First-principles data

compound & symmetry & method & result \\
\hline
B$_{12}$BaLa & Fm$\bar{3}$m & r²SCAN & occupation n_2p per B atom 2.5; barycentre of the filled part of the B 2p band referenced to the Fermi energy -5.27 eV \\
Sr2ZnInO5 & Cmc21 & r²SCAN & occupation n_2p per O atom 5.1; mean energy of the filled oxygen 2p states measured from the valence band edge -1.80 eV \\
YHfRhIr & F-43m & r²SCAN & occupation n_4d per Y atom 2.2; barycentre of the filled part of the Y 4d band referenced to the Fermi energy -3.34 eV; occupation n_5d per Hf atom 2.7; barycentre of the filled part of the Hf 5d band referenced to the Fermi energy -3.17 eV; occupation n_4d per Rh atom 8.4; barycentre of the filled part of the Rh 4d band referenced to the Fermi energy -2.89 eV \\
CsK$_2$O$_4$Ta & I$\bar{4}$2m & r²SCAN & occupation n_2p per O atom 5.0; mean energy of the filled oxygen 2p states measured from the valence band edge -1.05 eV \\
BaAl2Se4 & I422 & r2SCAN+rVV10 & occupation n_5p per Ba atom 6.0; mean energy of the filled barium 5p states measured from the valence band edge -12.08 eV; occupation n_3p per Al atom 1.7; occupation n_4p per Se atom 4.8; mean energy of the filled selenium 4p states measured from the valence band edge -1.57 eV \\
Ga$_6$ZnZr & Cmmm & r²SCAN & occupation n_4d per Zr atom 3.3; barycentre of the filled part of the Zr 4d band referenced to the Fermi energy -2.30 eV; occupation n_3d per Zn atom 9.9; barycentre of the filled part of the Zn 3d band referenced to the Fermi energy -7.70 eV; occupation n_4s per Ga atom 1.2; barycentre of the filled part of the Ga 4s band referenced to the Fermi energy -5.99 eV \\
Ag$_3$Ca$_6$Si$_5$ & Cm & r²SCAN & occupation n_4d per Ag atom 9.8; barycentre of the filled part of the Ag 4d band referenced to the Fermi energy -5.16 eV; occupation n_3p per Si atom 3.8; barycentre of the filled part of the Si 3p band referenced to the Fermi energy -2.29 eV \\
F$_6$GaLiSi & P312 & r²SCAN & occupation n_2p per F atom 5.6; mean energy of the filled fluorine 2p states measured from the valence band edge -4.00 eV \\
BiCoO$_8$P$_2$ & P$\bar{3}$m1 & r2SCAN+U & occupation n_6s per Bi atom 1.9; mean energy of the filled bismuth 6s states measured from the valence band edge -8.43 eV; occupation n_6p per Bi atom 1.1; mean energy of the filled bismuth 6p states measured from the valence band edge -3.83 eV; occupation n_3d per Co atom 6.7; mean energy of the filled cobalt 3d states measured from the valence band edge -4.96 eV \\
CFe$_2$MnZn & P4/mmm & r²SCAN & occupation n_2p per C atom 3.6; barycentre of the filled part of the C 2p band referenced to the Fermi energy -5.19 eV \\
ClI$_3$Mn$_2$ & C2/m & r2SCAN+U+rVV10 & occupation n_3d per Mn atom 5.2; mean energy of the filled manganese 3d states measured from the valence band edge -3.89 eV; occupation n_5p per I atom 5.5; mean energy of the filled iodine 5p states measured from the valence band edge -2.04 eV; occupation n_3p per Cl atom 5.6; mean energy of the filled chlorine 3p states measured from the valence band edge -3.45 eV \\
TiNbMoCo & F-43m & r²SCAN & occupation n_3d per Co atom 7.7; barycentre of the filled part of the Co 3d band referenced to the Fermi energy -2.34 eV \\
Cl$_8$NW$_2$ & P$\bar{1}$ & r2SCAN+U+rVV10 & occupation n_5d per W atom 3.6; mean energy of the filled tungsten 5d states measured from the valence band edge -4.20 eV; occupation n_2p per N atom 3.7; mean energy of the filled nitrogen 2p states measured from the valence band edge -4.10 eV; occupation n_3p per Cl atom 5.3; mean energy of the filled chlorine 3p states measured from the valence band edge -2.76 eV \\
Bi$_3$Sc$_3$Zr$_2$ & P6$_3$/mcm & r²SCAN & occupation n_3d per Sc atom 1.9; barycentre of the filled part of the Sc 3d band referenced to the Fermi energy -1.50 eV; occupation n_4d per Zr atom 3.3; barycentre of the filled part of the Zr 4d band referenced to the Fermi energy -1.83 eV; occupation n_6s per Bi atom 1.6; barycentre of the filled part of the Bi 6s band referenced to the Fermi energy -11.80 eV \\
Co$_2$IrNi$_6$ & C2/m & r²SCAN & occupation n_3d per Co atom 7.7; barycentre of the filled part of the Co 3d band referenced to the Fermi energy -2.92 eV; occupation n_3d per Ni atom 8.8; barycentre of the filled part of the Ni 3d band referenced to the Fermi energy -2.41 eV; occupation n_5d per Ir atom 8.1; barycentre of the filled part of the Ir 5d band referenced to the Fermi energy -3.73 eV \\
Al$_{12}$Mg$_3$Zn & P4/mmm & r²SCAN & occupation n_3d per Zn atom 9.9; barycentre of the filled part of the Zn 3d band referenced to the Fermi energy -7.90 eV; occupation n_3p per Al atom 2.3; barycentre of the filled part of the Al 3p band referenced to the Fermi energy -4.00 eV \\
C7H5BrCl2O2 & P-1 & r2SCAN+rVV10 & occupation n_4p per Br atom 5.0; mean energy of the filled bromine 4p states measured from the valence band edge -3.05 eV; occupation n_3p per Cl atom 5.0; mean energy of the filled chlorine 3p states measured from the valence band edge -3.89 eV \\
Co$_3$O$_8$Ti & P6$_3$mc & r2SCAN+U & occupation n_3d per Co atom 6.9; mean energy of the filled cobalt 3d states measured from the valence band edge -3.37 eV; occupation n_3d per Ti atom 1.8; mean energy of the filled titanium 3d states measured from the valence band edge -3.46 eV; occupation n_2p per O atom 4.8; mean energy of the filled oxygen 2p states measured from the valence band edge -2.93 eV \\
F$_6$NiRb$_2$Sr & Fm$\bar{3}$m & r2SCAN+U & occupation n_4p per Rb atom 6.0; mean energy of the filled rubidium 4p states measured from the valence band edge -8.57 eV; occupation n_3d per Ni atom 8.1; mean energy of the filled nickel 3d states measured from the valence band edge -1.30 eV; occupation n_2p per F atom 5.8; mean energy of the filled fluorine 2p states measured from the valence band edge -2.40 eV \\
GeNiSiZr$_2$ & C2/m & r²SCAN & occupation n_4p per Ge atom 3.0; barycentre of the filled part of the Ge 4p band referenced to the Fermi energy -3.33 eV; occupation n_3p per Si atom 3.1; barycentre of the filled part of the Si 3p band referenced to the Fermi energy -3.76 eV \\
Ru3Al2B2 & Cmmm & r²SCAN & occupation n_4d per Ru atom 7.4; barycentre of the filled part of the Ru 4d band referenced to the Fermi energy -3.38 eV; occupation n_3p per Al atom 1.9; barycentre of the filled part of the Al 3p band referenced to the Fermi energy -4.68 eV; occupation n_2p per B atom 2.4; barycentre of the filled part of the B 2p band referenced to the Fermi energy -6.46 eV \\
Ba2GaSn4 & P21/m & r²SCAN & occupation n_5p per Ba atom 6.0; barycentre of the filled part of the Ba 5p band referenced to the Fermi energy -14.08 eV; occupation n_4s per Ga atom 1.2; barycentre of the filled part of the Ga 4s band referenced to the Fermi energy -6.62 eV; occupation n_4p per Ga atom 2.3; barycentre of the filled part of the Ga 4p band referenced to the Fermi energy -3.45 eV \\
As$_2$CaO$_7$V & P2$_1$/c & r2SCAN+U & occupation n_2p per O atom 5.0; mean energy of the filled oxygen 2p states measured from the valence band edge -3.85 eV \\
Li3Y2NpSe6 & C2/m & r²SCAN & occupation n_4d per Y atom 1.8; occupation n_6d per Np atom 2.0; occupation n_5f per Np atom 4.2; mean energy of the filled neptunium 5f states measured from the valence band edge -0.47 eV; occupation n_4p per Se atom 4.8; mean energy of the filled selenium 4p states measured from the valence band edge -2.78 eV \\
GeMgO$_6$W & P$\bar{3}$1c & r²SCAN & occupation n_4s per Ge atom 0.5; mean energy of the filled germanium 4s states measured from the valence band edge -7.17 eV; occupation n_4p per Ge atom 0.9; mean energy of the filled germanium 4p states measured from the valence band edge -4.57 eV; occupation n_5d per W atom 3.0; mean energy of the filled tungsten 5d states measured from the valence band edge -4.17 eV \\
C$_{12}$H$_{10}$Br$_3$N$_3$O$_2$ & P$\bar{1}$ & r2SCAN+rVV10 & occupation n_2p per N atom 3.3; mean energy of the filled nitrogen 2p states measured from the valence band edge -6.54 eV; occupation n_4p per Br atom 5.2; mean energy of the filled bromine 4p states measured from the valence band edge -2.54 eV \\
Ga$_2$O$_4$Pb & Ama2 & r²SCAN & occupation n_4p per Ga atom 0.8; mean energy of the filled gallium 4p states measured from the valence band edge -3.27 eV; occupation n_2p per O atom 5.0; mean energy of the filled oxygen 2p states measured from the valence band edge -2.17 eV \\
In$_2$PdSc & I4/mmm & r²SCAN & occupation n_5p per In atom 2.2; barycentre of the filled part of the In 5p band referenced to the Fermi energy -3.14 eV \\
LaRb$_2$S$_4$Th & P2/m & r2SCAN+rVV10 & occupation n_5f per Th atom 0.5; barycentre of the filled part of the Th 5f band referenced to the Fermi energy -3.79 eV; occupation n_3p per S atom 4.8; barycentre of the filled part of the S 3p band referenced to the Fermi energy -4.25 eV \\
Ca$_2$NiPt$_4$Sb$_3$ & P$\bar{4}$m2 & r²SCAN & occupation n_5p per Sb atom 3.7; barycentre of the filled part of the Sb 5p band referenced to the Fermi energy -4.16 eV \\
O$_6$Rb$_2$TaU & Fm$\bar{3}$m & r2SCAN+U & occupation n_4p per Rb atom 5.9; mean energy of the filled rubidium 4p states measured from the valence band edge -9.13 eV; occupation n_6d per U atom 1.6; mean energy of the filled uranium 6d states measured from the valence band edge -3.53 eV; occupation n_5f per U atom 2.5; mean energy of the filled uranium 5f states measured from the valence band edge -1.39 eV \\
Pt12Ga3Si & P4/mmm & r²SCAN & occupation n_3p per Si atom 2.5; barycentre of the filled part of the Si 3p band referenced to the Fermi energy -5.68 eV \\